Simulation summary

Within PBEsol, monoclinic HfO2 (under 6 GPa) is found to have a longest distance from O to its first shell of neighbours of 2.186 Å and a change in volume of -3.342 %.
Mg3CO (Cmme) (at 16 GPa) was studied in PBE, where its longest distance from O to its first shell of neighbours equals 2.202 Å and its change in volume equals -14.55 %.
alpha-V2O5 (Pmmn) (+1% biaxial strain in the (100) plane) was studied in PBEsol, where its longest distance from O to its first shell of neighbours equals 2.044 Å and its strain normal to the (100) plane equals -0.584 %.
Within PBEsol, BaSrZr2O6 (Amm2) (+2% isotropic strain within the (001) plane) is found to have a longest distance from O to its first shell of neighbours of 2.151 Å and a strain normal to the (001) plane of -1.494 %.
Within PBEsol, AuCr2GaO4 (C2/m) (+2% isotropic strain within the (001) plane) (remark: not the ground state) is found to have a longest distance from O to its first shell of neighbours of 2.193 Å and a strain normal to the (001) plane of -2.122 %.
NbTi3O8 (C222) (-1% biaxial strain in the (001) plane) was studied in PBE, where its longest distance from O to its first shell of neighbours equals 2.015 Å and its strain normal to the (001) plane equals 1.114 %.
Within PBE, AlTaO4 (Cmc2_1) is found to have a longest distance from O to its first shell of neighbours of 2.011 Å.
Within PBEsol, CdMnGeO4 (Imma) (-1.2% biaxial strain in the (001) plane) is found to have a longest distance from O to its first shell of neighbours of 2.306 Å and a strain normal to the (001) plane of 1.315 %.